Y2NbRh5Ga2 [P4/mbm] by DFT-r2SCAN => ρλ figure of merit along the worst transport axis 66.9 ×10⁻¹⁶ Ω m²
Cu4 Pd1 Pt1 [Cmcm] by DFT-r2SCAN => ρλ figure of merit along the worst transport axis 14.8 ×10⁻¹⁶ Ω m²
Mg1 Zn5 Zr6 [Immm] by DFT-r2SCAN => ρλ figure of merit along the worst transport axis 61.0 ×10⁻¹⁶ Ω m²
Ga3 Rh1 Ru2 Zr3 [P-62m] by DFT-r2SCAN => ρλ figure of merit along the worst transport axis 20.8 ×10⁻¹⁶ Ω m²